DFT results

Calculations on a (11-20)-oriented rhombohedral Co-Pd compound Co4Pd surface (R-3m) (film 8.9 angstroms in thickness) with DFT (PBEsol) yield a surface energy of 2.34 J m⁻².
With N12, we obtain for a (100)-oriented orthorhombic La3B2N4 surface (Immm) (film 5.4 angstroms in thickness) (remark: doubtful: the cells may differ in a second way, such as a distortion that only some of them made, so their differences needn't come from the stated change) a work function φ of 2.79 eV.